| compound | space group | functional | result |
|---|---|---|---|
| Pb2InI5 | #140 | r²SCAN shifted to the HSE06 gap with spin–orbit coupling | static index of refraction (electronic only) 2.79; high-frequency dielectric constant 7.79; refractive index n (λ = 589 nm) 3.35; optical anisotropy Δn in the long-wavelength limit 0.065; Δn(589 nm) 0.046; lowest photon energy with direct absorption coefficient α_dir ≥ 1 μm⁻¹ 2.23 eV |
| RbLiZnH4 | #11 | r²SCAN shifted to the HSE06 gap | static index of refraction (electronic only) 1.75; high-frequency dielectric constant 3.07; refractive index n (λ = 589 nm) 1.79; optical anisotropy Δn in the long-wavelength limit 0.029; Δn(589 nm) 0.034; Abbe number Vd 25 |
| LiTl2Np3O12 | #166 | r²SCAN shifted to the HSE06 gap | static index of refraction (electronic only) 2.18; high-frequency dielectric constant 4.75; refractive index n (λ = 589 nm) 2.31; optical anisotropy Δn in the long-wavelength limit 0.122; Δn(589 nm) 0.219; lowest photon energy with direct absorption coefficient α_dir ≥ 1 μm⁻¹ 3.12 eV |
| RbTbCdTe3 | #63 | r²SCAN+rVV10 shifted to the HSE06 gap | static index of refraction (electronic only) 2.57; high-frequency dielectric constant 6.58; refractive index n (λ = 589 nm) 2.86; optical anisotropy Δn in the long-wavelength limit 0.150; Δn(589 nm) 0.264; lowest photon energy with direct absorption coefficient α_dir ≥ 1 μm⁻¹ 2.35 eV |